Computed values

r²SCAN gives Ca9Fe2N8 (C2/m) a formation energy of -0.9 eV per atom.

r²SCAN gives Y2MgGa3 (Fmmm) an ε1 at 633 nm of 5.5 and an imaginary permittivity ε″ at 633 nm of 22.

r2SCAN+U gives norbergite-type Fe3BO6 an effective mass of holes in the a direction of 1.1 m_0, an effective mass of holes in the b direction of 1.8 m_0 and a hole effective mass along the c axis of 2.2 m_0.

r2SCAN+rVV10 predicts that Ca2TeS (R-3m) has a S-site Vzz of -1.68 ×10²¹ V/m², an EFG asymmetry parameter η at the S site of 0.00, an absolute value of the nuclear quadrupole coupling constant of sulfur of 2.81 MHz and a S NQR frequency ν_NQR (highest line) of 1.41 MHz.

r²SCAN gives Sc2ZrNi4Si4 (Immm) a 3d-projected electron count per Sc site in the occupied bands of 2.0, a normalized first moment of the occupied Sc 3d projected density of states about EF of -2.40 eV, a 4d-projected electron count per Zr site in the occupied bands of 3.2, a normalized first moment of the occupied Zr 4d projected density of states about EF of -2.42 eV, a 3d-projected electron count per Ni site in the occupied bands of 8.9 and a normalized first moment of the occupied Ni 3d projected density of states about EF of -2.31 eV.

r²SCAN gives Sr2Pd6SnAs (R-3m) a shortest Pd–As bond length of 2.40 Å, a shortest Pd–Sn bond length of 2.60 Å and a shortest Sr–Pd bond length of 3.25 Å.

r²SCAN predicts that SrZnGe (P63/mmc) has a modulus of rigidity (G) of 41.3 GPa, a Young's modulus (Y) of 97.8 GPa, a negative ratio of transverse to axial strain of 0.18, a density ρ of 5.11 g/cm³, a hydrostatic bulk modulus of 49.7 GPa and a Ranganathan–Ostoja-Starzewski anisotropy index of 0.43.

r²SCAN predicts that ScZr3 (Pmmn) has a ħω_p of 3.12 eV, a Fermi-surface rms average of vF of 3.61 ×10⁵ m/s, a product of electrical resistivity ρ and carrier mean free path λ of 19.8 ×10⁻¹⁶ Ω m², a min. plasma freq. of 2.94 eV, a largest principal value of ωp of 3.38 eV and a resistivity × MFP along the best axis of 16.4 ×10⁻¹⁶ Ω m².

r²SCAN gives BaCu5ZnP2 (P4/mmm) a formation energy of -0.4 eV per atom.

r2SCAN+U gives MgNi2O4 (P-1) a magnetic moment of 0.0 μB/atom.

HSE06 predicts that wadeite-type Rb2HfSi3O9 has a computed minimum direct band gap of 6.88 eV, a computed band gap with SOC of 6.65 eV and a computed min. direct gap (incl. SOC) of 6.88 eV.

HSE06 gives C2H8N2 (P21/c) a computed minimum direct band gap of 6.27 eV and a computed band gap with SOC of 6.01 eV.

r²SCAN predicts that Mn2BiTe (P-6m2) has an absolute value of the nuclear quadrupole coupling constant of bismuth of 526 MHz and a Bi NQR frequency ν_NQR (highest line) of 87.7 MHz.

r²SCAN gives Ni4AuAl3 (P4/mmm) a shortest Ni–Al bond length of 2.44 Å and a shortest Ni–Au bond length of 2.63 Å.

r²SCAN gives Y4ZrP5 (I4/mmm) a modulus of rigidity (G) of 70.0 GPa, a Young's modulus (Y) of 170 GPa, a negative ratio of transverse to axial strain of 0.21, a density ρ of 4.57 g/cm³, a hydrostatic bulk modulus of 98.6 GPa and a Ranganathan–Ostoja-Starzewski anisotropy index of 0.44.

r²SCAN predicts that SrNiCuGe (R3m) has a Ge-site Vzz of 9.85 ×10²¹ V/m², an EFG asymmetry parameter η at the Ge site of 0.00, an absolute value of the nuclear quadrupole coupling constant of germanium of 46.7 MHz and a Ge NQR frequency ν_NQR (highest line) of 7.78 MHz.